DFT results

## L12 Pd3Ti, Mn_Ti center, 1 in 8
r2SCAN meta-GGA results
a: 3.894 angstrom
average bond length at the dopant site (12 nearest neighbors): 2.778 angstrom
relative variation of the volume per atom: 0.087 %

## Cd3S4Se2Zn3 (Cm, no. 8)
HSE06 hybrid DFT results
a: 17.64 angstrom
lattice parameter b: 4.041 angstrom
c-axis lattice parameter: 8.173 angstrom
mass per unit volume: 4.801 g/cm3
mean nearest-neighbour distance: 2.417 angstrom
lattice angle β of the conventional cell: 103.4 deg

## GeSbTe3 (Cm)
rev-vdW-DF2 results
a: 7.160 angstrom
lattice parameter b: 4.138 angstrom
c-axis lattice parameter: 10.42 angstrom
mass per unit volume: 6.382 g/cm3
mean nearest-neighbour distance: 2.962 angstrom
Ge–neighbour distance averaged over the 6 closest atoms: 2.982 angstrom

## Al4O7V (Cmcm, no. 63)
r2SCAN meta-GGA results
a: 12.80 angstrom
lattice parameter b: 7.142 angstrom
c-axis lattice parameter: 5.988 angstrom